Simulation summary

Within r²SCAN+rVV10, P substituting for N in an isolated β-ZrNCl monolayer (remark: one charge is never the lowest in HSE06 (negative U); such values missed their lab check) is found to have a transition level above valence band (+2/+1) of 1.31 eV, a transition level below conduction band (+2/+1) of 0.88 eV, a transition level relative to the vacuum level (+2/+1) of -5.63 eV, a transition level above valence band (+1/0) of 0.42 eV, a transition level below conduction band (+1/0) of 1.77 eV and a transition level relative to the vacuum level (+1/0) of -6.53 eV.
Interstitial Ni in ZrSiO4 (space group I41/amd) was studied in DD-RSH-CAM (remark: a lower state may be missing; less sure for a partly filled d or f shell; this method missed its lab check), where its transition level above valence band (+3/+2) equals 0.39 eV, its transition level below conduction band (+3/+2) equals 7.60 eV, its transition level above valence band (+2/+1) equals 5.58 eV, its transition level below conduction band (+2/+1) equals 2.42 eV, its transition level above valence band (+1/-1) equals 7.15 eV and its transition level below conduction band (+1/-1) equals 0.85 eV.